| Compound | Symmetry | Theory | Specific heat cv at 298 K [kJ/(kg K)] |
|---|---|---|---|
| CsSr(N3)3 | C2/c | r2SCAN | 0.553 |